First-principles data

Task: estimate the PBE+U result for Na3VF8 [Cmcm].
Answer: formation energy per atom -2.91 eV/atom

Q: What does DFT-PBE give for Co2Ho2Si [Fdd2, #43]?
A: The average volume per atom is 17.6 Å3/atom.

Q: What does GFN1-xTB (tight binding) give for Al5As3GaP3 [P3m1, #156] (at 4 GPa)?
A: The average volume per atom is 20.6 Å3/atom.

Task: estimate the DFT (LDA) result for ordered In0.5Al0.5BP2 [R3m, #160] (remark: doubtful: it includes the strain energy of another functional's geometry).
Answer: formation energy per atom -0.06 eV/atom

Task: estimate the DFT-r2SCAN result for ordered In0.25Al0.75P0.5As0.5 [Pmm2, #25] (+1.6% uniaxial strain along [100]).
Answer: unit cell dimension a 4.069 Å, unit cell dimension b 4.017 Å, lattice constant c 11.28 Å, ρ_calc 3.671 g/cm^3, average nearest-neighbor distance ⟨d_NN⟩ 2.433 Å and minimum first-shell distance around As 2.444 Å

Q: What does r2SCAN+rVV10 give for Se8SiTi3 [C2/m, #12]?
A: The calculated band gap is 0.00 eV.

Task: estimate the GLLB-SC result for ordered In0.125Ga0.625Al0.25N [I-4m2, #119] (-0.5% biaxial strain in the (001) plane).
Answer: m_e* 0.21 m₀

Q: What does DFT-PBE give for Mo6PbSn [Pm-3, #200]?
A: The ρ_calc is 10.96 g/cm^3, the average nearest-neighbor distance ⟨d_NN⟩ is 2.622 Å, the unit cell dimension a is 5.150 Å and the ⟨d⟩ from the Mo site to its 14 NNs is 2.993 Å.

Q: What does DFT-PBE give for NaLiTa2O6 [Fm-3m]?
A: The m_e* is 0.40 m₀.

Task: estimate the rev-vdW-DF2 result for ordered W0.25Mo0.75Se0.25Te1.75 [P3m1, #156] (-1.5% uniaxial strain along [11-20]).
Answer: average volume per atom 24.5 Å3/atom

Q: What does DFT-PBEsol give for SnSiO4 [P21] (-0.5% biaxial strain in the (010) plane)?
A: The average volume per atom is 14.6 Å3/atom.

Task: estimate the DFT-r2SCAN result for PSn2 [I4_1/amd, #141] (+1.5% biaxial strain in the (001) plane).
Answer: density of electronic states g(E) within roughly 0.2 eV on either side of the Fermi level 0.357 states/eV per atom